DFT results

formula & symmetry & case & functional & remark & result & measured \\
\hline
isolated Ti⁰–Y⁰ atom pair & - & lowest electronic state found, head-on collision, vs. center-of-mass energy & scalar-relativistic r²SCAN & not checked against measurements & distance of closest approach (at 1000 eV) 0.570 Å; distance of closest approach (at 3000 eV) 0.3914 Å & - \\
Ca-doped BaTiO₃ perovskite (6 Ca replacing Ba per 8 f.u.) & - & single SQS cell, stress σ = 0, SG P42mc, pseudocubic setting with a ≤ b ≤ c & r²SCAN+rVV10 & not checked against measurements; the perovskite cell's tilts and polarity may come from its cation order; includes local shifts around the defects & mean polar displacement of Ti along a 0.000 Å; mean polar displacement of Ti along b 0.000 Å; mean polar displacement of Ti along c 0.162 Å & - \\
amorphous SiO₂ with 4.1 OH/nm² & - & reaction O-H* + Ru(PhEt)(Et-chd) → O-Ru(PhEt)(Et-chd·H)* (Ru(PhEt)(Et-chd) = (1-ethyl-1,4-cyclohexadiene)(ethylbenzene)ruthenium) at a full inhibitor layer of acetic acid (bound by AcOH + OH* → C2H3O2* + H2O; 3.4 per nm²), less one molecule per cell,, 1.45 nm² surface unit cell, gas-phase pressure of 10 Pa & transition-state theory on r²SCAN+rVV10 & not checked against measurements; a spectator ligand has slipped on or left its metal; an unconfirmed saddle; crowded by its periodic images; one patch of a glass that a learned potential made; the product can fall back, so it assumes a further step that takes 1 s; the slab has a lower form; with estimated vibrations & log10 of the net rate per site in s⁻¹, ignoring competing reactions (150 °C) -19.2; log10 of the net rate per site in s⁻¹, ignoring competing reactions (250 °C) -18.7; log10 of the net rate per site in s⁻¹, ignoring competing reactions (350 °C) -18.3 & - \\
D022 tantalum trialuminide & - & - & rev-vdW-DF2 in VASP & - & formation energy -0.3 eV/atom & formation enthalpy = -0.247 eV/atom (298 K, Knudsen effusion mass spectrometry) \\
amorphous InGaZnO4 & - & Ga atom (bonded to 4 O at 1.80 to 1.88 Å) (the 2nd highest in coupling of 3 such), defect-free, quenched sample 3 & DFT-r2SCAN & such values missed their lab check; a learned potential made the glass & quadrupole coupling C_Q of ⁷¹Ga 16.5 MHz; field-gradient asymmetry η 0.85 & - \\
adsorbed H₂ on a bare monoclinic ZrO₂ (1̄11) surface & - & undissociated, 0.75 molecules/nm² & RPBE-D3//r²SCAN+rVV10 & - & adsorption energy (negative if bound) -0.12 eV & - \\
chlorine-on-oxygen substitutional defect in amorphous indium-gallium-zinc oxide (In:Ga:Zn molar ratio of 4:1:1) & - & first shell of the O site before the defect is introduced: Zn at 2.02 Å, In at 2.16, 2.16 and 2.39 Å & DFT-r2SCAN & a learned potential made the glass; not checked against measurements; one site in one model; in a larger cell the conduction band may take its electrons & transition level below conduction band (+1/-1) -1.06 eV & - \\
SiFCH₃(ads) → CH₃(ads) + SiF(ads) on Ir(111) & - & - & rev-vdW-DF2 & - & C-Si distance in the transition state (breaking bond) 2.13 Å; magnitude of the transition state's imaginary frequency (rigid slab) 113 cm-1; net Bader charge on the adsorbate in the transition state 0.98 e; zero-point correction to the forward barrier -0.02 eV & - \\
gas-phase dissociation Mo(EtCp)(CO)(NO) → Mo(EtCp)(CO) + NO & - & - & PBE0-D3(BJ)//ωB97X-D3(BJ) & not checked against measurements & bond dissociation energy at 0 K 3.34 eV & - \\
Lu-doped wurtzite AlN with Lu on 16.7% of cation sites & - & (0001) layer biaxially strained by 0%, one quasi-random Al₄₀Lu₈N₄₈ structure, one polar domain & DFT (LDA) & the same calculation in r2SCAN+rVV10 missed its lab check & piezoelectric constant d33,f of a clamped film (along its normal) 7.25 pm/V & - \\
gaseous ZrF2(OH)2 & - & name: difluorodihydroxozirconium & ωB97M-V//ωB97X-D3(BJ) & the ion is at best metastable & Zr 4d share of the extra electron's orbital in the relaxed anion 51 %; Zr 5s share of the extra electron's orbital in the relaxed anion 34 %; share of the extra electron's orbital in the relaxed anion that lies outside the free atoms' occupied shells 9 %; root-mean-square radius of the extra electron's orbital in the relaxed anion 2.0 Å & - \\
monolayer of SnSe isostructural with SnS & - & εxx = εyy = -1%, uniform P → −P switching in a fixed cell & HSE06 on r²SCAN+rVV10 geometries & not checked against measurements; not at this method's own saddle & switching barrier 45.64 meV per 4-atom cell & - \\
amorphous In-Ga-Zn oxide (In:Ga:Zn = 1:2:1) & - & O atom (bonded to 1 In and 2 Ga; 3.56 Å from the defect) at an O vacancy (charge 0; the missing O was bonded to 1 In and 2 Ga; nearest metals In at 1.6 Å, Ga at 1.7 Å, Ga at 2.9 Å, In at 3.1 Å and Zn at 3.4 Å) & DFT-r2SCAN & such values missed their lab check; a learned potential made the glass; includes a lasting rearrangement of the glass & quadrupole coupling C_Q of ¹⁷O 5.00 MHz; field-gradient asymmetry η 0.19 & - \\
magnesia & #225 & Au_Mg center, lowest-energy configuration for each charge state & DD-r²SCAN & the spin is unsure; the supercell may bias an open shell's anisotropy; not checked against measurements & slope of the formation energy with tensile biaxial strain in the (001) plane (charge +1, Fermi level at the valence band top) -113 meV/%; slope of the formation energy with tensile strain under uniaxial stress along [110] (charge +1, Fermi level at the valence band top) -53 meV/% & - \\
gas-phase reaction HfMe4 + H2O → HfMe3(OH) + CH4 & - & - & ωB97M-V//PBE0-D3(BJ) & not checked against measurements; a structure keeps a stray imaginary mode; the reactants first form a complex; the barrier from the reactants' complex may be much higher & activation enthalpy at 298 K (one step, from separated reactants) -10.2 kJ/mol; Gibbs energy of activation at 298 K and 1 bar (one step, from separated reactants) 34 kJ/mol; Gibbs energy of activation at 500 K and 1 bar (one step, from separated reactants) 62 kJ/mol; Gibbs energy of activation at 700 K and 1 bar (one step, from separated reactants) 90 kJ/mol & - \\
clean TiN(100) & - & SiH2I2 adsorbed, 1.16 nm² surface unit cell & transition-state theory on rev-vdW-DF2//r²SCAN+rVV10 & not checked against measurements & Arrhenius activation energy of molecular desorption (250 °C) 2.10 eV; log10 of the rate constant of molecular desorption in s⁻¹ (150 °C) -8.5; log10 of the rate constant of molecular desorption in s⁻¹ (250 °C) -3.7; log10 of the rate constant of molecular desorption in s⁻¹ (350 °C) -0.4; log10 of the rate constant of molecular desorption in s⁻¹ (450 °C) 1.9 & - \\
Mo(110) with adsorbed AsH₃ and no other surface species or termination layer & - & undissociated, 0.89 molecules/nm² & r²SCAN+rVV10 & at best metastable, as a reacted form is lower in r2SCAN+rVV10 & shortest bond from adsorbate As to surface Mo 2.59 Å; largest change in As-H bond length on adsorption -0.004 Å & - \\
RhCl₃ adsorbed on the Rh(211) surface & - & - & RPBE//rev-vdW-DF2 & the same calculation in rev-vdW-DF2 missed its lab check on binding energies; some starts fell apart, so it may be short-lived & harmonic free energy of adsorption at 10 Pa (200 °C) -2.82 eV; harmonic free energy of adsorption at 10 Pa (300 °C) -2.53 eV; harmonic free energy of adsorption at 10 Pa (400 °C) -2.25 eV & - \\
gaseous Ru(O)H & - & name: hydridooxoruthenium & PBE0-D3(BJ)//ωB97X-D3(BJ) & not checked against measurements & vertical ionization energy 9.20 eV; vertical electron affinity 1.22 eV & - \\
non-crystalline In-Zn oxide of metal composition In:Zn = 1:3 & - & O atom (neighbours Zn at 1.97 Å (which has 4 O), Zn at 1.99 Å (4 O), Zn at 1.99 Å (4 O), In at 2.16 Å (5 O)), pristine, quenched model 1, 1 eV broadening, energies calibrated against the measured ZnO peak & r²SCAN with a full core hole & such values missed their lab check; a learned potential made the glass & onset of the O K-edge absorption (where the cross-section reaches 0.25 Mb) 532.08 eV; centroid of the O K-edge absorption (over 528 to 548 eV) 538.56 eV; peak energy of the O K-edge absorption (1st of 5 peaks) 533.5 eV; peak energy of the O K-edge absorption (2nd of 5 peaks) 535.4 eV; peak energy of the O K-edge absorption (3rd of 5 peaks) 538.0 eV; peak energy of the O K-edge absorption (4th of 5 peaks) 542.7 eV & - \\
amorphous Al2O3 on amorphous InGa3Zn2O8 & - & Ga atom (bonded to 5 O at 1.86 to 2.09 Å; 5.3 Å into the amorphous InGa3Zn2O8 from the interface) in a stack & PBEsol ΔSCF on HSE06 geometries & atoms' shifts narrowly missed their lab check; one small model of the interface & core-level Ga 2p binding-energy shift (relative to the mean line inside the amorphous InGa3Zn2O8) -0.20 eV; initial-state part of the Ga 2p shift (relative to the mean line inside the amorphous InGa3Zn2O8) -0.21 eV; final-state (screening) part of the Ga 2p shift (relative to the mean line inside the amorphous InGa3Zn2O8) 0.01 eV & - \\
clean Ru(0001) & - & (cyclopentadienyl)tris(dimethylamido)hafnium adsorbed on a full inhibitor layer of 1,2,4-triazole (bound by triazole → C2H3N3*; 3.8 per nm²), 1.57 nm² surface unit cell & rev-vdW-DF2//r²SCAN+rVV10 & not checked against measurements & molecular adsorption energy (negative if bound) -0.76 eV & - \\
clean RuAl(110) & - & surface Ru atom (bonded to 6 Al and 4 Ru, and to 2 Cl of the adsorbate; 0.2 Å above the adsorbate-free surface's top heavy atom) beside reacted SOCl2 (split into OS (on Al and Ru) and 2 × Cl (on Al and Ru)), surface coverage 1.00 nm⁻² & r²SCAN+rVV10 & other products may be lower & shortest bond length Ru-Al 2.59 Å; longest bond length Ru-Al 2.71 Å; shortest bond length Ru-Ru 2.93 Å; longest bond length Ru-Ru 3.11 Å; shortest bond length Ru-Cl (to the adsorbate) 2.50 Å; longest bond length Ru-Cl (to the adsorbate) 2.52 Å & - \\
the gas-phase protolysis Rh(acac)3 + CH3OH → Rh(CH3O)(acac)2 + Hacac & - & Hacac: acetylacetone (enol), acac: acetylacetonate & PW6B95-D3(BJ)//ωB97X-D3(BJ) & the same calculation in ωB97M-V missed its lab check on activation energies; the saddle lies below the separated products & activation enthalpy at 298 K (from separated reactants, singlet path) 72.7 kJ/mol & - \\